Calculated properties

Compound & Symmetry & Case & Method & Remark & Highest Γ-point phonon frequency [cm^-1] \\
\hline
CdSbO$_2$F & P2$_1$/m, monoclinic & +1% biaxial strain parallel to (100), zero out-of-plane strain & HSE06+D3(BJ) & without LO-TO splitting & 685 \\